Crystal & Symmetry & Case & Theory & Total magnetic moment per cell [μB] & Maximum spin magnetic moment on a single atom [μB] \\
\hline
ordered In$_{1.5}$Ga$_{0.5}$O$_3$ & R$\bar{3}$, No. 148 & Mg-for-Ga substitution (Mg$_\text{Ga}$) (site 1 of 2), 1-in-4 replacement & DFT-LDA & 0.999 & 0.060 \\